First-principles data

DFT (r2SCAN) gives rhombohedral SrSc2Ir9 [R-3m] an interband part of Im ε(ω) at a photon energy of 0.5 eV of 108, an interband part of Im ε(ω) at a photon energy of 0.75 eV of 64, an interband part of Im ε(ω) at a photon energy of 1 eV of 61, an interband part of Im ε(ω) at a photon energy of 1.25 eV of 53, an interband part of Im ε(ω) at a photon energy of 1.5 eV of 44 and an interband part of Im ε(ω) at a photon energy of 2 eV of 30.
DFT (r2SCAN) gives cubic MgTiNiCu [F-43m] an interband part of Im ε(ω) at a photon energy of 0.5 eV of 92, an interband part of Im ε(ω) at a photon energy of 0.75 eV of 38, an interband part of Im ε(ω) at a photon energy of 1 eV of 20, an interband part of Im ε(ω) at a photon energy of 1.25 eV of 13, an interband part of Im ε(ω) at a photon energy of 1.5 eV of 19 and an interband part of Im ε(ω) at a photon energy of 2 eV of 20.
DFT (r2SCAN) predicts that hexagonal Sc3PdPtIn3 [P-6] has an interband part of Im ε(ω) at a photon energy of 3 eV of 13 and an interband part of Im ε(ω) at a photon energy of 5 eV of 8.3.
DFT (r2SCAN) predicts that tetragonal DyFe4Al8 [I4/mmm] has an interband part of Im ε(ω) at a photon energy of 3 eV of 16 and an interband part of Im ε(ω) at a photon energy of 5 eV of 12.
DFT (r2SCAN) gives tetragonal Y4PdZn3 [P4/mmm] an interband part of Im ε(ω) at a photon energy of 3 eV of 11 and an interband part of Im ε(ω) at a photon energy of 5 eV of 6.3.
DFT (r2SCAN) gives tetragonal W2NiB2 [P4/mbm] an interband part of Im ε(ω) at a photon energy of 3 eV of 16 and an interband part of Im ε(ω) at a photon energy of 5 eV of 12.
DFT (r2SCAN) gives rhombohedral In3(BF4)2 [R-3m] an interband part of Im ε(ω) at a photon energy of 3 eV of 2.7 and an interband part of Im ε(ω) at a photon energy of 5 eV of 0.80.
DFT (r2SCAN) predicts that tetragonal Cu2MnGe [P4/mmm] has an interband part of Im ε(ω) at a photon energy of 0.5 eV of 41, an interband part of Im ε(ω) at a photon energy of 0.75 eV of 45, an interband part of Im ε(ω) at a photon energy of 1 eV of 61, an interband part of Im ε(ω) at a photon energy of 1.25 eV of 38, an interband part of Im ε(ω) at a photon energy of 1.5 eV of 28 and an interband part of Im ε(ω) at a photon energy of 2 eV of 22.
DFT (r2SCAN) gives Mg13Ir3 [R-3c] an interband part of Im ε(ω) at a photon energy of 0.5 eV of 101, an interband part of Im ε(ω) at a photon energy of 0.75 eV of 52, an interband part of Im ε(ω) at a photon energy of 1 eV of 29, an interband part of Im ε(ω) at a photon energy of 1.25 eV of 19, an interband part of Im ε(ω) at a photon energy of 1.5 eV of 13 and an interband part of Im ε(ω) at a photon energy of 2 eV of 15.
DFT (r2SCAN) predicts that cubic Laves phase ZrZn2 has an interband part of Im ε(ω) at a photon energy of 0.5 eV of 38, an interband part of Im ε(ω) at a photon energy of 0.75 eV of 45, an interband part of Im ε(ω) at a photon energy of 1 eV of 40, an interband part of Im ε(ω) at a photon energy of 1.25 eV of 41, an interband part of Im ε(ω) at a photon energy of 1.5 eV of 26 and an interband part of Im ε(ω) at a photon energy of 2 eV of 17.
DFT (r2SCAN) gives monoclinic NiRh3Ge4 [Pm] an interband part of Im ε(ω) at a photon energy of 0.5 eV of 23, an interband part of Im ε(ω) at a photon energy of 0.75 eV of 16, an interband part of Im ε(ω) at a photon energy of 1 eV of 15, an interband part of Im ε(ω) at a photon energy of 1.25 eV of 20, an interband part of Im ε(ω) at a photon energy of 1.5 eV of 24 and an interband part of Im ε(ω) at a photon energy of 2 eV of 21.
DFT (r2SCAN) predicts that Sr3Pd4Si2 [C2/m] has an interband part of Im ε(ω) at a photon energy of 3 eV of 5.4 and an interband part of Im ε(ω) at a photon energy of 5 eV of 4.8.
DFT (r2SCAN) predicts that monoclinic Ag5Al [Cm] has an interband part of Im ε(ω) at a photon energy of 0.5 eV of 107, an interband part of Im ε(ω) at a photon energy of 0.75 eV of 72, an interband part of Im ε(ω) at a photon energy of 1 eV of 44, an interband part of Im ε(ω) at a photon energy of 1.25 eV of 28, an interband part of Im ε(ω) at a photon energy of 1.5 eV of 22 and an interband part of Im ε(ω) at a photon energy of 2 eV of 9.3.
DFT (r2SCAN) predicts that MgIn2Ga9 [P4/mmm] has an interband part of Im ε(ω) at a photon energy of 0.5 eV of 184, an interband part of Im ε(ω) at a photon energy of 0.75 eV of 110, an interband part of Im ε(ω) at a photon energy of 1 eV of 72, an interband part of Im ε(ω) at a photon energy of 1.25 eV of 55, an interband part of Im ε(ω) at a photon energy of 1.5 eV of 43 and an interband part of Im ε(ω) at a photon energy of 2 eV of 23.
r2SCAN+rVV10 gives Tl3Ag2PaSe6 [C2/m] an interband part of Im ε(ω) at a photon energy of 3 eV of 7.8 and an interband part of Im ε(ω) at a photon energy of 5 eV of 11.
DFT (r2SCAN) predicts that tetragonal Mg4Sb2N [I4/mmm] has an interband part of Im ε(ω) at a photon energy of 0.5 eV of 37, an interband part of Im ε(ω) at a photon energy of 0.75 eV of 29, an interband part of Im ε(ω) at a photon energy of 1 eV of 10, an interband part of Im ε(ω) at a photon energy of 1.25 eV of 6.6, an interband part of Im ε(ω) at a photon energy of 1.5 eV of 3.1 and an interband part of Im ε(ω) at a photon energy of 2 eV of 2.6.
r2SCAN+rVV10 predicts that tetragonal SrCuAgSb2 [I-4m2] has an interband part of Im ε(ω) at a photon energy of 0.5 eV of 10, an interband part of Im ε(ω) at a photon energy of 0.75 eV of 14, an interband part of Im ε(ω) at a photon energy of 1 eV of 17, an interband part of Im ε(ω) at a photon energy of 1.25 eV of 24, an interband part of Im ε(ω) at a photon energy of 1.5 eV of 20 and an interband part of Im ε(ω) at a photon energy of 2 eV of 11.
DFT (r2SCAN) gives monoclinic La6N2Se3S [C2/m] an interband part of Im ε(ω) at a photon energy of 0.5 eV of 13, an interband part of Im ε(ω) at a photon energy of 0.75 eV of 38, an interband part of Im ε(ω) at a photon energy of 1 eV of 22, an interband part of Im ε(ω) at a photon energy of 1.25 eV of 8.5, an interband part of Im ε(ω) at a photon energy of 1.5 eV of 4.5 and an interband part of Im ε(ω) at a photon energy of 2 eV of 1.6.
DFT (r2SCAN) gives tetragonal Zr4Pt [I4/mmm] an interband part of Im ε(ω) at a photon energy of 0.5 eV of 118, an interband part of Im ε(ω) at a photon energy of 0.75 eV of 56, an interband part of Im ε(ω) at a photon energy of 1 eV of 49, an interband part of Im ε(ω) at a photon energy of 1.25 eV of 37, an interband part of Im ε(ω) at a photon energy of 1.5 eV of 28 and an interband part of Im ε(ω) at a photon energy of 2 eV of 21.
DFT (r2SCAN) gives Pt2InGa [Pmmn] an interband part of Im ε(ω) at a photon energy of 3 eV of 12 and an interband part of Im ε(ω) at a photon energy of 5 eV of 8.1.
DFT (r2SCAN) predicts that orthorhombic Ta3WMn4 [Pmmm] has an interband part of Im ε(ω) at a photon energy of 3 eV of 29 and an interband part of Im ε(ω) at a photon energy of 5 eV of 17.
DFT (r2SCAN) predicts that Cu7Se2S2 [Cmmm] has an interband part of Im ε(ω) at a photon energy of 3 eV of 6.4 and an interband part of Im ε(ω) at a photon energy of 5 eV of 9.0.
DFT (r2SCAN) predicts that tetragonal In8Bi [I4/mmm] has an interband part of Im ε(ω) at a photon energy of 0.5 eV of 260, an interband part of Im ε(ω) at a photon energy of 0.75 eV of 127, an interband part of Im ε(ω) at a photon energy of 1 eV of 61, an interband part of Im ε(ω) at a photon energy of 1.25 eV of 39, an interband part of Im ε(ω) at a photon energy of 1.5 eV of 27 and an interband part of Im ε(ω) at a photon energy of 2 eV of 17.
DFT (r2SCAN) predicts that V2FeCoIr2Al2 [P-4m2] has an interband part of Im ε(ω) at a photon energy of 0.5 eV of 36, an interband part of Im ε(ω) at a photon energy of 0.75 eV of 36, an interband part of Im ε(ω) at a photon energy of 1 eV of 34, an interband part of Im ε(ω) at a photon energy of 1.25 eV of 27, an interband part of Im ε(ω) at a photon energy of 1.5 eV of 25 and an interband part of Im ε(ω) at a photon energy of 2 eV of 20.